DFT results

| Crystal | Case | Theory | Remark | Result |
|---|---|---|---|---|
| the transition state of the gas-phase oxidative addition Mo(C6H6)(CO)2 + H2O → MoH(C6H6)(OH)(CO)2 | singlet path | ωB97X-D3(BJ) | - | distance between the O and H atoms of the bond being broken 1.52 Å; bond order (Mayer) of the O–H bond undergoing cleavage 0.26; r_Mo–O (forming bond) 2.16 Å; Mo–O Mayer bond order (forming bond) 0.62; r_Mo–H (forming bond) 1.71 Å; Mo–H Mayer bond order (forming bond) 0.46 |
| gas-phase oxidative addition Rh(EtCp)(CO) + H2O → RhH(EtCp)(OH)(CO) | - | ωB97X-D3(BJ) | - | product O-H distance for the bond that was broken 2.46 Å; Mayer bond index for the cleaved O-H bond in the product 0.00; new Rh–O bond length in the product 2.01 Å; Mayer bond index for the Rh-O bond formed in the product 0.80; new Rh–H bond length in the product 1.55 Å; Mayer bond index for the Rh-H bond formed in the product 0.86 |
| bimolecular oxidative-addition reaction between Co(CH2CHCH2)(CO)2(g) and H2O(g) producing CoH(CH2CHCH2)(OH)(CO)2(g) | - | ωB97X-D3(BJ) | a species has a lower, rearranged form; the path may end in a higher isomer of the product | product O-H distance for the bond that was broken 3.42 Å; Mayer bond index for the Co-O bond formed in the product 0.78 |
| transition structure for RhH(CH2CHCH2)(CH3O)(CO) formation from Rh(CH2CHCH2)(CO) and CH3OH by gas-phase oxidative addition | singlet PES | ωB97X-D3(BJ) | - | distance between the O and H atoms of the bond being broken 1.58 Å; bond order (Mayer) of the O–H bond undergoing cleavage 0.27; r_Rh–O (forming bond) 2.04 Å; Rh–O Mayer bond order (forming bond) 0.50; r_Rh–H (forming bond) 1.53 Å; Rh–H Mayer bond order (forming bond) 0.73 |
| reactant complex of the gas-phase oxidative addition Cu(acac) + CH3OH → CuH(CH3O)(acac) | singlet; acac: acetylacetonate | ωB97X-D3(BJ) | - | d(O–H) for the bond broken by the reaction 0.97 Å; Mayer bond order (MBO) of the O–H bond cleaved during the reaction 0.93; Cu–O distance (bond formed in the reaction) 2.01 Å; Mayer bond index of the Cu-O bond that the reaction creates 0.36; Cu–H distance (bond formed in the reaction) 2.29 Å; Mayer bond index of the Cu-H bond that the reaction creates 0.00 |